{"formula": "OH-terminated amorphous HfO2 (6.7 OH nm⁻²)", "case": "reaction O-H* + Hf(NMe2)4 → O-Hf(NMe2)3* + HNMe2 (Hf(NMe2)4 = tetrakis(dimethylamido)hafnium) at a full inhibitor layer of imidazole (bound by imidazole + OH* → C3H3N2* + H2O; 3.3 per nm²), less one molecule per cell,, A = 1.19 nm² per cell", "xc": "optB88-vdW//r2SCAN+rVV10", "remark": "not checked against measurements; one patch of a glass that a learned potential made", "reaction energy (from the separated reactants to the adsorbed products) [eV]": -1.94, "reaction energy (from the separated reactants to the separated products) [eV]": -1.31}